DFT results

Formula, Symmetry, System, Functional, Theoretical band gap [eV]
cubic CsVN₂, Fd3̄m, -, DD-r2SCANH, 1.03
(010) monoclinic Sc₂Te₃ surface, P2₁/m, 6.1 Å film, DFT-HSE06, 1.47
MgPtO3, R3c, -, DFT-PBEsol, 1.28
NbMo3, Fm-3m, -, DFT-HSE06, 0.00